First-principles data

We ran PBEsol on MgCo₅Ga₄(101) surface in P4/mmm, no. 123 (11.2 Å film) and found that its work function is 4.07 eV.

We ran HSE06 on the (100) surface of Sc3SiSe2 in Immm (7.6 Å film) and found that its work function is 3.48 eV.

When SrCaNiZn(11-20) surface in R3m, no. 160 (8.3 Å film) is calculated with r2SCAN, the work function is 2.90 eV.

We ran MS-B86bl on a thin film exposing the (001) face of Ba₂LaO₃ (about 12 Å thick (on the ordered crystal's own axes), with Sr for the outermost Ba) and found that its work function is 2.75 eV.

When Sc₃BC₃(110) surface in P4/mmm, no. 123 (9.3 Å film) is calculated with r2SCAN+rVV10, the work function is 3.78 eV.

When TiNbAl(11-20) surface in P6₃/mmc, no. 194 (9.2 Å film) is calculated with WC, the work function is 4.54 eV.

When NbPtGe(001) surface in Pnma, no. 62 (3.7 Å film) is calculated with TM, the work function is 4.25 eV.

We ran PBEsol on Ag₉Cu(110) surface in P4/mmm, no. 123 (8.1 Å film) and found that its work function is 4.43 eV.